First-principles data

HSE06 ΔSCF on r2SCAN+rVV10 geometries predicts that a C atom (in C12H34N4Zr; bonded to 3 H and N; C-N 1.46 Å; one of 3 alike) of reacted Zr(NEtMe)4 (turned into C12H34N4Zr (with H2 from the slab, on O)) on (101) face of alpha-cristobalite SiO<sub>2</sub> carrying 4.9 hydroxyls per square nanometre as single silanols (coverage 0.61 per nm²) (remark: its lab check passed, but had no case like this; other products may be lower) has a core-level C 1s binding energy (from the vacuum level of the adsorbate-free surface, calibrated to one measured line) of 291.10 eV.